{"compound": "SrLaRu₂Si₂", "space_group": "P4mm", "method": "DFT-r2SCAN", "L*": 72, "a* (CIELAB colour)": -1, "color parameter b*": 6, "chroma (C*ab)": 6}
{"compound": "La₆PtAu₂N", "space_group": "P2₁/c", "method": "DFT-r2SCAN", "N(EF) [per eV per atom]": 0.76}
{"compound": "Pd₆SnTe₂", "space_group": "I4mm", "method": "DFT-r2SCAN", "Vzz at the Sn nucleus [×10²¹ V/m²]": -3.33, "Sn-site field-gradient asymmetry parameter": 0.00}
{"compound": "Ba₂LaBiO₆", "space_group": "I4/m", "method": "DFT-r2SCAN", "abs(CQ) for La [MHz]": 0.703, "frequency of the uppermost La NQR line [MHz]": 0.151, "Vzz at the Bi nucleus [×10²¹ V/m²]": -0.115, "Bi-site field-gradient asymmetry parameter": 0.00, "abs(CQ) for Bi [MHz]": 1.18, "frequency of the uppermost Bi NQR line [MHz]": 0.196}
{"compound": "SrAgAu₂Zn", "space_group": "I4̄m2", "method": "DFT-r2SCAN", "Drude plasma energy ħΩ_p [eV]": 5.46, "RMS Fermi velocity [×10⁵ m/s]": 8.09, "ρλ [×10⁻¹⁶ Ω m²]": 14.6, "minimum plasma energy ħω_p [eV]": 5.31, "largest intraband plasma frequency [eV]": 5.76, "ρλ along the most favorable axis [×10⁻¹⁶ Ω m²]": 14.0}
{"compound": "SrY(BO3)2", "space_group": "R-3", "method": "DFT-r2SCAN", "B0 [GPa]": 91}
{"compound": "LaTaB₄", "space_group": "P6/mmm", "method": "DFT-r2SCAN", "La 5d partial density of states at the Fermi level per eV per La atom": 0.30, "La 4f partial density of states at the Fermi level per eV per La atom": 0.094, "Ta 5d partial density of states at the Fermi level per eV per Ta atom": 0.25, "B 2p partial density of states at the Fermi level per eV per B atom": 0.045}
{"compound": "Sr₄SnBiO", "space_group": "Cmcm", "method": "r2SCAN+rVV10", "magnetization M [μ_B/atom]": 0.0}
{"compound": "Y₁₀RuGa₃", "space_group": "P6₃/mmc", "method": "DFT-r2SCAN", "Drude plasma energy ħΩ_p [eV]": 1.41, "RMS Fermi velocity [×10⁵ m/s]": 1.50, "ρλ [×10⁻¹⁶ Ω m²]": 41.1, "minimum plasma energy ħω_p [eV]": 1.29, "largest intraband plasma frequency [eV]": 1.47, "ρλ along the most favorable axis [×10⁻¹⁶ Ω m²]": 38.5}
{"compound": "KPd2Sb2", "space_group": "C2/m", "method": "r2SCAN+rVV10", "Drude plasma energy ħΩ_p [eV]": 4.17, "RMS Fermi velocity [×10⁵ m/s]": 6.84, "ρλ [×10⁻¹⁶ Ω m²]": 19.8, "minimum plasma energy ħω_p [eV]": 3.96, "largest intraband plasma frequency [eV]": 4.39, "ρλ along the most favorable axis [×10⁻¹⁶ Ω m²]": 17.1}
{"compound": "BaSr2Mg", "space_group": "P4mm", "method": "DFT-r2SCAN", "average volume per atom [Å³ per atom]": 49}
{"compound": "CoP₂O₇", "space_group": "P1̄", "method": "r2SCAN+U", "Co 3d electron count per atom (filled states)": 6.9, "occupied Co 3d band center relative to the valence band maximum [eV]": -3.73, "P 3p electron count per atom (filled states)": 1.1, "occupied P 3p band center relative to the valence band maximum [eV]": -5.41, "O 2p electron count per atom (filled states)": 4.9, "occupied O 2p band center relative to the valence band maximum [eV]": -3.09}